According to r²SCAN, tetragonal BaCdPF (space group P4/nmm) has a ΔE$_f$ of -2.05 eV atom⁻¹.